Task: estimate the DFT-r2SCAN result for F on O's site next to La on Hf's site in monoclinic HfO2 in P21/c (charge 0, on the O site with 3 Hf at 2.04 to 2.14 Å).
Answer: Bader charge of one O atom 2.2 Å from the defect center (lower value of the 2 types at that distance) -1.35 e, q_Bader(O) for one atom 2.2 Å from the defect center (higher of 2 distinct values at this distance) -1.29 e, Bader partial charge q on one oxygen atom lying 2.4 Å from the defect center -1.29 e, Bader partial charge q on one oxygen atom lying 2.6 Å from the defect center -1.34 e, Bader partial charge q on one hafnium atom lying 2.6 Å from the defect center 2.64 e and Bader partial charge q on one hafnium atom lying 2.8 Å from the defect center 2.66 e